Calculated properties

When tetragonal manganese silver gold sulfide MnAg$_2$AuS$_4$ (I$\bar{4}$2m) (+1% biaxial strain parallel to (001)) is calculated with r2SCAN, the lowest optical phonon frequency at Γ (imaginary shown as negative) is -41.75 cm⁻¹.
We ran PBEsol on rhombohedral AlB$_3$As$_4$ (R3m) (at 16 GPa) and found that its lowest optical phonon frequency at Γ (imaginary shown as negative) is 46.21 cm⁻¹.
When tetragonal Zn$_2$CdSTe$_2$ (I$\bar{4}$m2) (under uniaxial strain of -3% in the [001] direction) is calculated with MACE-MPA-0 (machine-learned potential), the lowest optical phonon frequency at Γ (imaginary shown as negative) is 35.60 cm⁻¹.
We ran PBEsol on cubic intermetallic Pd$_3$Ag (Pm$\bar{3}$m) (-0.75% biaxial strain parallel to (001)) and found that its lowest optical phonon frequency at Γ (imaginary shown as negative) is 145.2 cm⁻¹.
When cubic perovskite MoBaO$_3$ (Pm$\bar{3}$m) (under uniaxial strain of +1% in the [001] direction) is calculated with r2SCAN, the lowest optical phonon frequency at Γ (imaginary shown as negative) is 143.2 cm⁻¹.
When rhombohedral intermetallic YNiMnZn (R3m) is calculated with SevenNet-l3i5 (machine-learned potential) (remark: doubtful: it relaxed to a cell whose proportions differ from the given one's by over 8%), the lowest optical phonon frequency at Γ (imaginary shown as negative) is 107.7 cm⁻¹.
When HgZn7S7Se (P3m1) is calculated with PBEsol, the lowest optical phonon frequency at Γ (imaginary shown as negative) is 17.69 cm⁻¹.
When cubic H (Pa$\bar{3}$) (at 1 GPa) is calculated with rVV10 (remark: doubtful: two programs disagree under rVV10), the lowest optical phonon frequency at Γ (imaginary shown as negative) is 95.03 cm⁻¹.